First-principles data

crystal; space group; system; theory; remark; result
Pb4O2SBr2; C2/m; two-dimensional (2D) nanosheet, 2 layers; rVV10; -; electron effective mass m* 0.28 m0
Li2BaSiTe4; I-42m; (100) facet, 3.7 Å film; r2SCAN; -; E_vac − E_VBM 5.5 eV
K3ScH6; C2/m; -; PBEsol; -; electron effective mass m* 0.85 m0
Ge3Si2C3; Fmm2; C_Ge^× defect (next to 2 Ge and 2 Si), 40-atom cell; HSE06; -; "average nearest-neighbor outward relaxation at the defect site -0.272 Å; largest displacement of a host atom 0.279 Å"
InSbTe3; P2/m; two-dimensional (2D) nanosheet, 1 layer; LDA; doubtful: it includes the strain energy of another functional's geometry; E_form -0.1 eV atom⁻¹
KPO2H2; C2/c; Ge_P defect, 1 in 4; HISS; -; net spin magnetic moment per cell 1 μB
zirconium(IV) oxide (ZrO2); -; (110) thin film, about 7 Å thick; mBEEF; -; E_vac − E_VBM 6.2 eV
Mg3Y3Au2Cu; P-62m; (10-10) facet, 13.0 Å film; PET-OMAD-S (machine-learned potential); -; surface energy per unit area 1.2 J m-2